DFT results

Crystal	System	Theory	Remark	¹¹⁵In hyperfine tensor average (Axx + Ayy + Azz)/3 [MHz]	¹¹⁵In hyperfine coupling tensor principal component (smallest in magnitude) [MHz]	A_mid(¹¹⁵In) (hyperfine principal value of intermediate magnitude) [MHz]	Largest-magnitude principal value of the ¹¹⁵In hyperfine tensor [MHz]
amorphous InGaZnO4 of low density (5.53 g/cm³)	In atom (neighbours O at 2.07, 2.11, 2.12, 2.18 and 2.24 Å; H at 2.43 Å; nearest metal Zn at 3.05 Å; 2.43 Å from the defect) at interstitial H (charge 0; as H on metal; nearest metals Zn at 1.8 Å, In at 2.4 Å, Zn at 2.5 Å, In at 2.9 Å and Ga at 3.2 Å)	DFT (r2SCAN)	a learned potential made the glass; this method's Ga and In couplings were 30 to 70% too small in two measured radicals; the isotropic part lacks core polarization; this form is never the stable one in HSE06	-108	-104	-109	-110